DFT results

Q: What does r2SCAN molecular dynamics give for one impact of a neutral 25 eV Ar atom on clean Ru(0001) (θ_i = 0° from the normal, aim point 0.1 Å off the center of the widest top-layer gap, impact parameter b = 1.46 Å (top Ru) and 1.58 Å (top Ru), T_slab = 0 K, depth = 0 at the topmost host atom, positive downward) (remark: one trajectory, not a mean)?
A: The projectile depth at 1.2 fs is -3.87 Å, the projectile depth at 7.1 fs is -3.22 Å, the projectile depth at 13 fs is -2.57 Å, the projectile depth at 19 fs is -1.92 Å, the projectile depth at 25.4 fs is -1.28 Å and the projectile depth at 31.5 fs is -0.78 Å.

Task: estimate the B2GP-PLYP-D3(BJ)//ωB97X-D3(BJ) result for the gas-phase dissociative ionization e⁻ + Fe(allyl)2 → Fe(allyl) + allyl⁺ + 2 e⁻ (remark: not checked against measurements; a ground state's spin is unsure).
Answer: thermochemical threshold at 0 K 11.42 eV

Task: estimate the RPBE result for a homoepitaxial Mo adatom at a close-packed step of Mo(110), Si solute atoms sitting in every other site of the step edge (remark: the same calculation in r2SCAN+rVV10 missed its lab check on metal adatoms; the adatom is metastable, as it's lower once it enters or rearranges the surface; the added element's arrangement is assumed).
Answer: step-foot adsorption energy, E_ads = E(slab+atom) − E(slab) − E(atom) -4.959 eV

Q: What does LAK on r2SCAN geometries give for an O atom (bonded to 1 Ga and 2 Zn; 3.61 Å from the defect) at an O vacancy (charge +2; the missing O was bonded to 2 Ga and 2 Zn; nearest metals Zn at 1.6 Å, Zn at 2.1 Å, Ga at 2.4 Å, Ga at 2.9 Å and Zn at 3.1 Å) in amorphous ternary oxide containing gallium and zinc in a mole ratio of 1 to 2 (remark: such values missed their lab check; a learned potential made the glass; includes a lasting rearrangement of the glass)?
A: The ¹⁷O quadrupolar coupling constant C_Q is 4.53 MHz.